Simulation summary

N₁₀Si₇Sn (Pc) | r2SCAN shifted to the HSE06 gap | refractive index n along [010] at λ = 589 nm: 2.09 | principal refractive index at 589 nm (axis inclined 28° to c): 2.11 | refractive index at 589 nm for light polarized at 11° to a: 2.16